Simulation summary

At the CCSD(T)//ωB97X-D3(BJ) level, the SiH₃⁻ + Rh(CO) fragmentation channel in DEA to gaseous Rh(SiH₃)(CO) (remark: not checked against measurements; some of this molecule's thresholds have a large triples correction) shows a thermochemical threshold energy at 0 K of 1.61 eV. At the optB88-vdW//rev-vdW-DF2 level, the reaction SiOC(CH3)(CHC(CH3)(O))* → acac* + Si* on Si-terminated PtSi(011) (axes b < a < c) (acac: acetylacetonate) (remark: not checked against measurements) shows a reaction energy (each species adsorbed separately) of 0.42 eV. According to LDA, wurtzite AlN doped with 16.7% Y on the cation sites ((0001) film, equibiaxial strain +3%, one SQS realization (Al₄₀Y₈N₄₈), single polarization domain) (remark: not checked against measurements) has a piezoelectric constant e33 of 2.60 C/m², a piezoelectric constant e31 of -0.63 C/m², a piezoelectric constant e15 of -0.21 C/m² and a piezoelectric constant e31,f of a clamped film of -1.96 C/m². At the B2GP-PLYP-D3(BJ)//ωB97X-D3(BJ) level, the gas-phase dissociation MoCl4(NEtMe) → MoCl4 + NEtMe (remark: not checked against measurements) shows a bond dissociation energy at 0 K of 2.12 eV. According to r2SCAN on r2SCAN+rVV10 geometries, a Co atom (in a molecule with no bond to the surface; bonded to 7 C) of intact adsorbed CoCp(CO)2 on amorphous SiO2 with 4.1 OH per nm² (coverage 0.69 per nm²) (remark: one small patch, and a learned potential made the glass; the surface is metastable, as it has a lower form) has a Bader charge of Co (ground state) of 0.56 e, a Bader charge of Co (with the core hole, counting its charge) of 0.46 e and an adsorbate's gain of Bader electrons with the core hole (which overstates the charge transfer) of 0.07. At the PW6B95-D3(BJ)//ωB97X-D3(BJ) level, an intermediate of the gas-phase reaction CoCp(CO)2 + Si(CH3)(OSiH3)3 → Co(CH3)(CO)2 + Si(OSiH3)3(cyclo[CHCHCHCHCH]) (singlet, whose only reacting bonds are the old Co-C and the new Co-C; second reactant: a molecular model of a methyl; surface modeled: a low-k organosilicate) (remark: not checked against measurements) shows an enthalpy at 298 K relative to the separated reactants of 199.3 kJ/mol. According to transition-state theory on ωB97M-V//r2SCAN+rVV10, the reaction O-H* + Ru(tmm)(CO)3 → O-Ru(CO)3(tmm·H)* (Ru(tmm)(CO)3 = tricarbonyl(trimethylenemethane)ruthenium) at a full inhibitor layer of trimethoxy(propyl)silane (bound by Si(nPr)(OMe)3 + H* → SiC5H13O2* + CH4O; 2.5 per nm²) on a-HfO₂ (6.7 OH/nm²) (A = 1.19 nm², P = 10 Pa) (remark: not checked against measurements; from a constrained structure, not a true saddle; one patch of a glass that a learned potential made; the final products' energy is unknown; with estimated vibrations) has a log10 of the net rate per site in s⁻¹, ignoring competing reactions (150 °C) of -44.7, a log10 of the net rate per site in s⁻¹, ignoring competing reactions (250 °C) of -36.5 and a log10 of the net rate per site in s⁻¹, ignoring competing reactions (350 °C) of -30.9. At the detailed balance with unit sticking on rev-vdW-DF2 level, Al(N(CH3)2)3 adsorbed on Al-terminated γ-TiAl(110) (remark: this method missed its lab check on binding energies) shows a log10 of the desorption rate constant in s⁻¹ (200 °C) of -8.3, a log10 of the desorption rate constant in s⁻¹ (300 °C) of -3.5 and a log10 of the desorption rate constant in s⁻¹ (400 °C) of -0.1. At the r2SCAN level, the point defect V_O in hexagonal lanthana (at the O site with 4 La neighbors (average distance 2.39 Å), spin moment 0 μB in the +2 charge state and 1 μB in the +1 charge state, with the +1 charge state in a metastable structure) (remark: such barriers missed their lab check, and real ones can be far lower) shows a Marcus capture barrier (electron capture at charge +2) of 0.01 eV. At the PBE0-D3(BJ)//ωB97X-D3(BJ) level, the gas-phase ion-pair formation e⁻ + HiPr-amd → CH3CHNC(CH3)NHCH(CH3)2⁺ + CH3⁻ + e⁻ (parent molecule: N,N'-diisopropylacetamidine) (remark: not checked against measurements) shows a thermochemical threshold energy at 0 K of 8.34 eV. At the ωB97M-V//ωB97X-D3(BJ) level, gaseous CrMe2 (name: dimethylchromium) shows a ground-state spin multiplicity of 5. According to LAK + a Boltzmann-Landauer line model, a polycrystalline MnP-type NiSi interconnect with a 2 nm non-conducting liner (trench aspect ratio (depth:width) of 2, 295 K, walls fully diffuse, grain size = linewidth) (remark: not checked against measurements; some of the line model's inputs missed their lab checks; the grain boundaries' resistance may not be converged; the grain boundaries' resistance may depend on the cell) has a resistance per length (10 nm wide trench) of 5650 Ω/μm, a resistance per length (15 nm wide trench) of 1240 Ω/μm, a resistance per length (20 nm wide trench) of 485 Ω/μm and a resistance per length (50 nm wide trench) of 37.5 Ω/μm. According to r2SCAN, the point defect Bᵢ in cubic rhodium metal in Fm3̄m (lowest-energy site, B coordinated by 6 Rh) (remark: rough, from a coarse k-mesh) has a relaxation volume of 9.0 Å³. At the r2SCAN level, a-In-Ga-Zn-O (In:Ga:Zn = 2:1:1) containing an H_i defect (-1 charge state, Zn–OH–In hydroxyl, d(Zn–O) = 1.96 Å, d(In–O) = 2.22 Å, d(H···O) = 2.11 Å to the next O) (remark: a learned potential made the glass; this method's wavenumbers just missed their lab check) shows a harmonic O-H stretch wavenumber of 3682 cm-1, a O-H bond length of 0.968 Å and a Bader charge of H of 0.57 e. At the LC-ωPBE-D3(BJ)/SMD//B3LYP-D4 with no outer waters and a literature proton hydration energy level, the ligand exchange reaction [PtCl₃(OH)₃]²⁻ + Cl⁻ + H⁺ → [PtCl₄(OH)₂]²⁻ + H₂O in water (remark: not checked against measurements, and ωB97M-V/SMD's mean absolute error on binding constants is 8.1 log units) shows a log10 of the equilibrium constant at 25 °C of 15.4. At the optB88-vdW//rev-vdW-DF2 level, the H-transfer step from adsorbed CH₂NCH₂ to the Cu(111) surface, CH₂NCH₂* → CH₂NCH* + H* (remark: not checked against measurements) shows a reaction energy (each species adsorbed separately) of 0.66 eV. According to r2SCAN+rVV10//rev-vdW-DF2, SiIOH adsorbed on Ru/Si-terminated CsCl-type RuSi(110) (remark: the same calculation in rev-vdW-DF2 missed its lab check) has a formation energy (against H2O(g), SiH4(g), HI(g) and H2(g)) of -2.83 eV. According to PBEsol, wurtzite-type Al₀.₇₅Sc₀.₂₅N containing O at 12.5% of anion sites and charge-balancing cation vacancies at 4.17% of cation sites (0 GPa, one Al₃₄Sc₁₂N₄₂O₆ quasirandom supercell, spatially uniform +P to −P switching through P6_3/mmc) (remark: the same calculation in r2SCAN+rVV10 missed its lab check; real films switch at far lower fields) has an intrinsic coercive field from the path's steepest slope (forward) of 14.9 MV/cm and an intrinsic coercive field from the path's steepest slope (backward) of 12.2 MV/cm. At the HSE06 on r2SCAN+rVV10 geometries level, Y-doped t-ZrO₂ (P42/nmc) with 6.25% cation substitution, 1.56% charge-compensating and 3.12% uncompensated O vacancies per O site (relaxed lattice parameters and positions (zero stress), one Zr₃₀Y₂O₆₁ SQS, no configurational averaging) (remark: not checked against measurements) shows a highest filled level relative to the polar Pca21 phase's (aligned at the anions) of 0.04 eV and a lowest empty level relative to the polar Pca21 phase's (aligned at the anions) of 0.22 eV. At the ωB97X-D3(BJ) level, gaseous InMe2(OtBu)⁺ (doublet, cation of: (tert-butoxo)dimethylindium) shows a zero-point energy of 5.348 eV. At the HSE06 level, the point defect Al_Si in sinoite (disilicon dinitride oxide) (charge 0, spin 1/2, about C1 symmetry, nucleus: N with 2 Si at 1.68 to 1.70 Å and 1 Al at 1.81 Å, 2.89 Å from the atom with the most spin) shows an isotropic ¹⁴N hyperfine coupling a of 5.91 MHz, an axial ¹⁴N hyperfine coupling b (A∥ = a + 2b) of 2.96 MHz, a quadrupole coupling eQVzz/h of ¹⁴N of -1.37 MHz, a field-gradient asymmetry η of 0.81, a net spin on the atom (in its Voronoi cell) of 0.055 electrons and a net s spin on the atom (in its PAW sphere) of 0.003 electrons. According to r2SCAN, an O atom (bonded to 3 Ga; 3.35 Å from the defect) at interstitial H (charge -1; as a hydroxyl; nearest metals Ga at 2.2 Å, Ga at 2.7 Å, Ga at 3.0 Å, Ga at 3.2 Å and Ga at 3.3 Å) in Ga₂O₃ in the amorphous state (remark: such values missed their lab check; a learned potential made the glass; metals trap two of the electrons, and in HSE06 such forms are almost never as stable as charge +1; includes a lasting rearrangement of the glass) has a quadrupole coupling C_Q of ¹⁷O of 4.65 MHz and a field-gradient asymmetry η of 0.38. At the r2SCAN-D4/SMD//B3LYP-D4 level, SiF₂-Si bond cleavage on model Si(100) (edge of a Si10 cage, H caps, etching species: HF, solvent: water) (3 additional explicit H₂O, etchant at 1 mol L⁻¹, associative reaction path) (remark: this method missed its lab check; the change with temperature is unreliable; B3LYP-D4 and ωB97M-V disagree, so the saddle may be misplaced) shows a log10 of the Eyring rate per bond in s⁻¹ (80 °C, 1 mol/L of etchant) of 3.5. At the harmonic transition-state theory on r2SCAN+rVV10//rev-vdW-DF2 level, the H-transfer step from adsorbed CH₂CNHCH to the Ru(0001) surface, CH₂CNHCH* → CH₂CNHC* + H* (remark: the same calculation in rev-vdW-DF2 missed its lab check on barriers) shows a log10 of the forward rate constant in s⁻¹ (200 °C) of 9.7, a log10 of the forward rate constant in s⁻¹ (300 °C) of 10.3, a log10 of the forward rate constant in s⁻¹ (400 °C) of 10.7 and a log10 of the backward rate constant in s⁻¹ (300 °C, per site at unit coverages) of 6.5. According to ωB97M-V/SMD//B3LYP-D4, aqueous-phase hydrolysis of the Si–O linkage in Si(CH₃)(OH)₂-OSiH₃, a cluster mimicking a low-dielectric-constant organosilicate, with the assistance of HF (extra explicit H2O: 3, etchant: 1 mol/L, pathway: direct, no adduct) (remark: this method missed its lab check) has a Gibbs energy barrier at 25 °C (largest rise from the reactants or any minimum reached first) of 96.3 kJ/mol, a log10 of the Eyring rate per bond in s⁻¹ (25 °C, 1 mol/L of etchant) of -4.1 and a log10 of the second-order Eyring rate constant per bond in L mol⁻¹ s⁻¹ (25 °C, dilute limit) of -4.1. At the ωB97M-V/SMD//B3LYP-D4 with no outer waters and a literature proton hydration energy level, the deprotonation of aqueous [In(C₂H₈N₂)(H₂O)₄]³⁺ to give [In(C₂H₈N₂)(OH)(H₂O)₃]²⁺ and H⁺ (ligand, in any protonation state: ethylenediamine) (remark: this method missed its lab check; the method's mean absolute error on like measurements is 4.1 log units) shows a pKa at 25 °C of -1.0 and a standard Gibbs energy of reaction at 25 °C of -5.9 kJ/mol. At the LAK on r2SCAN geometries level, a Zn atom (bonded to 4 O; 3.04 Å from the defect) at interstitial H (charge -1; as a hydroxyl; nearest metals Zn at 2.5 Å, In at 2.7 Å, In at 2.9 Å, Zn at 3.0 Å and In at 3.4 Å) in underdense amorphous InGaZnO₄ of density 5.24 g/cm³ (remark: such values missed their lab check; a learned potential made the glass; the structure isn't a minimum in HSE06; it may ionize in a larger cell; metals trap two of the electrons, and in HSE06 such forms are almost never as stable as charge +1) shows a quadrupole coupling C_Q of ⁶⁷Zn of 33.0 MHz. At the rev-vdW-DF2 on r2SCAN+rVV10 geometries level, the reaction Si-N + NH3 → Si-NH2 + H-N of one molecule with one Si-N bond in amorphous Si3N4 (at one 1.74 Å bond picked as typical, with the attacked Si bonded to 4 N, and the leaving N to 3 Si at angles of 118° and 124° to the bond) (remark: the same calculation in r2SCAN+rVV10 missed its lab check on reaction energies; a learned potential made the glass; other bonds change too; the attacked bond doesn't fully break) shows a reaction energy (from the free gas and the empty glass, negative if favourable) of 2.57 eV. At the RPBE ΔSCF on r2SCAN+rVV10 geometries level, a surface W atom (bonded to H and 10 W, and to C and Hf of the adsorbate; 0.1 Å above the adsorbate-free surface's top heavy atom; one of 3 alike) beside reacted HfCp2Me2 (split into C10H10Hf (on W) and 2 × CH3 (on W)) on bare (110)-oriented tungsten surface (adsorbed at a surface density of 0.88 × 10¹⁴ per cm²) (remark: its lab check passed, but had no case like this; other products may be lower) shows a core-level W 4f7/2 binding energy (from the Fermi level, calibrated to one measured line) of 31.20 eV and a core-level W 4f7/2 binding-energy shift (relative to the substrate's own line) of -0.19 eV. According to PBEsol ΔSCF on HSE06 geometries, an N atom (bonded to 3 Ga at 1.94 to 1.98 Å and 1 Al at 1.99 Å; 2.4 Å from the defect's centre; 0.7 Å into the GaN from the interface at the N face (000-1) of GaN) at interstitial H (charge -1; 2.2 Å into the GaN from the interface at the N face (000-1) of GaN) in a stack of Al₂O₃/GaN(0001) (remark: atoms' shifts narrowly missed their lab check; one small model of the interface; the glass has partly ordered) has a core-level N 1s binding-energy shift (relative to the same atom without the defect) of -0.66 eV, an initial-state part of the N 1s shift (relative to the same atom without the defect) of -0.65 eV and a final-state (screening) part of the N 1s shift (relative to the same atom without the defect) of -0.01 eV. According to BEEF-vdW on rescaled rev-vdW-DF2 geometries, one silver atom incorporated on the niobium sublattice of NbSi₂ at 0.7 Å below the silicon-terminated (101̄2) face (remark: the same calculation in rev-vdW-DF2 missed its lab check on pure metals; a host atom moved far off its site) has a substitution energy (Ag taken from solid Ag, Nb returned to solid Nb) of 1.94 eV and a segregation energy (from the like site 4.1 Å deep, negative if this site is favored) of -1.80 eV. According to scalar-relativistic r2SCAN, the K + Cr system (two neutral atoms in free space) (lowest unrestricted SCF solution located) has a net number of unpaired spins (1.8 Å apart) of 5, a net number of unpaired spins (2 Å apart) of 5, a net number of unpaired spins (2.2 Å apart) of 5, a net number of unpaired spins (2.4 Å apart) of 5 and a net number of unpaired spins (2.6 Å apart) of 5.